When wurtzite Al$_{0.67}$Sc$_{0.33}$N containing 16.7 at.% yttrium relative to total cations ((0001) film, +3% biaxial strain, one Al$_{24}$Sc$_{16}$Y$_8$N$_{48}$ SQS) is calculated with PBEsol (remark: not checked against measurements), the a-axis lattice constant is 3.515 angstrom and the cell parameter c is 4.685 angstrom.
We ran LDA on polar orthorhombic (Pca21) Hf0.5Zr0.5O2 with uncompensated vacancies on 3.12% of the O sites ((001) film at 0% biaxial strain, one quasi-random Hf16Zr16O62 cell) (remark: not checked against measurements) and found that its a-axis lattice constant is 5.195 angstrom, its b-axis lattice constant is 4.998 angstrom and its cell parameter c is 4.992 angstrom.